crystal & case & functional & Bader charge of the reacting Sr atom at the transition state [e] & Bader charge of the reacting O atom at the transition state [e] & Bader charge of the reacting C atom at the transition state [e] & Bader charge of the reacting F atom at the transition state [e] \\
\hline
pristine tetragonal SrTiO3(001) with SrO termination & etch step CH3F(g) → CH3 (on 1 O) + F (on 2 Sr), with the surface's Ti-O parted (CH3F breaking its C-F bond), surface unit cell of 1.21 nm² & r²SCAN+rVV10 & 1.63 & -1.23 & 0.25 & -0.69 \\